Simulation summary

compound & space group & system & theory & remark & substitution energy [eV] \\
\hline
purple gold (AuAl$_2$) & - & cadmium substituting for aluminum, on 1 of 16 sublattice sites & rSCAN & doubtful: it includes the strain energy of another functional's geometry & 0.94 \\
Rb$_2$PtTe$_2$ & No. 12 & bismuth substituting for platinum, on 1 of 7 sublattice sites & r2SCAN meta-GGA & - & 1.15 \\
Pd$_5$InGe & No. 123 & lithium substituting for palladium (12-fold site), on 1 of 20 sublattice sites & r2SCAN-L & doubtful: it includes the strain energy of another functional's geometry & -0.43 \\
Ti3Pd5 & P4/mmm & Cr substituting for Ti (next to 10 Pd and 4 Ti), 1 in 12 & DFT (PBEsol) & - & 1.92 \\
YZnIn$_6$ & No. 123 & lead substituting for indium (site 1 of 2), on 1 of 24 sublattice sites & OFR2 & doubtful: it includes the strain energy of another functional's geometry & 0.14 \\
MnP-type WP & Pnma & B substituting for P, 1 in 16 & DFT (PBEsol) & - & 1.12 \\
InAl3PAs3 & Pmm2 & Pb substituting for In, 1 in 4 & MACE-MPA-0 (machine-learned potential) & - & 1.09 \\
HfTi$_4$NbN$_6$ & No. 6 & zirconium substituting for titanium (site 4 of 4), on 1 of 8 sublattice sites & r2SCAN+SOC & doubtful: it includes the strain energy of another functional's geometry & 0.27 \\
Pb5CdS6 & C2/m & Bi substituting for Pb (site 3 of 3), 1 in 15 & DFT (PBEsol) & - & 0.81 \\
InSbTe2 & R3m & As substituting for Te (site 1 of 2), 1 in 14 & PET-OMAD-S (machine-learned potential) & - & 0.22 \\
L12 TiRh$_3$ & - & arsenic substituting for titanium, on 1 of 8 sublattice sites & DFT (PBEsol) & - & 1.83 \\
Ba2Au & I4/mmm & La substituting for Ba, 1 in 18 & SOGGA & doubtful: it includes the strain energy of another functional's geometry & 0.27 \\
AuAgIn$_4$ & No. 123 & platinum substituting for silver, on 1 of 4 sublattice sites & SevenNet-0 (machine-learned potential) & - & -1.31 \\
MnAgIn$_2$Se$_4$ & No. 121 & phosphorus substituting for selenium, on 1 of 16 sublattice sites & r2SCAN+rVV10 & doubtful: it includes the strain energy of another functional's geometry & 0.13 \\
Ni$_3$Zn$_3$Ga & No. 166 & mercury substituting for gallium, on 1 of 4 sublattice sites & r2SCAN meta-GGA & - & 1.10 \\
chalcopyrite GaAs$_{0.5}$Sb$_{0.5}$ & - & selenium substituting for arsenic, on 1 of 8 sublattice sites & AM05 & doubtful: it includes the strain energy of another functional's geometry & 0.20 \\
niobium diboride & No. 164 & chlorine substituting for boron, on 1 of 36 sublattice sites & MACE-MPA-0 (machine-learned potential) & - & 6.15 \\
Ga$_7$P$_3$As$_4$ & No. 146 & mercury substituting for gallium (site 3 of 3), on 1 of 14 sublattice sites & PET-OMAD-S (machine-learned potential) & - & 1.42 \\
ordered K$_{0.2}$Na$_{0.8}$I & No. 71 & calcium substituting for potassium, on 1 of 5 sublattice sites & DFT (PBEsol) & doubtful & 1.16 \\
ZrRh$_2$Cu & No. 225 & cobalt substituting for copper, on 1 of 8 sublattice sites & r2SCAN meta-GGA & doubtful: the run may have ended in a false, metastable or unconverged electronic or spin state & 0.39 \\
Mo4Cr3 & Cmmm & Pb substituting for Mo (14-fold site), 1 in 16 & r2SCAN meta-GGA & - & 1.99 \\
HfTiTa$_2$Ge$_2$ & No. 107 & lead substituting for tantalum, on 1 of 10 sublattice sites & HSE06 hybrid DFT & - & 3.02 \\
ordered CdS$_{0.6}$Te$_{0.4}$ & No. 160 & chlorine substituting for sulfur (site 2 of 3), on 1 of 12 sublattice sites & vdW-DF3-opt1 & doubtful: it includes the strain energy of another functional's geometry & 0.21 \\
CuH$_3$NCl & No. 199 & oxygen substituting for chlorine, on 1 of 8 sublattice sites & r2SCAN meta-GGA & - & 1.87 \\
Sr$_2$Pd$_5$Au$_5$ & No. 47 & sodium substituting for strontium (next to 6 Au and 12 Pd), on 1 of 4 sublattice sites & r2SCAN meta-GGA & - & 2.27 \\
B2 NiAl & Pm-3m & Ir substituting for Ni, 1 in 16 & SevenNet-0 (machine-learned potential) & - & -0.52 \\
Sc$_4$Te$_4$Se & No. 12 & iodine substituting for tellurium (5-fold site), on 1 of 12 sublattice sites & SOGGA & doubtful: it includes the strain energy of another functional's geometry & 0.24 \\
RbScTe$_2$ & No. 160 & antimony substituting for tellurium (site 2 of 2), on 1 of 14 sublattice sites & r2SCAN+rVV10 & doubtful: it includes the strain energy of another functional's geometry & 2.10 \\
Nb$_{14}$VPt & No. 123 & molybdenum substituting for niobium (site 1 of 5), on 1 of 28 sublattice sites & DFT-LDA & doubtful: it includes the strain energy of another functional's geometry & -0.23 \\
B2 CoGa & No. 221 & silicon substituting for gallium, on 1 of 16 sublattice sites & SevenNet-l3i5 (machine-learned potential) & - & -0.66 \\
Ti3IrO & Cmcm & Pb substituting for Ir, 1 in 6 & rev-vdW-DF2 & doubtful: it includes the strain energy of another functional's geometry & 3.06 \\
EuIrAl$_4$Si$_2$ & No. 123 & nickel substituting for iridium, on 1 of 4 sublattice sites & HSE06 hybrid DFT & doubtful: it includes the strain energy of another functional's geometry & 1.50 \\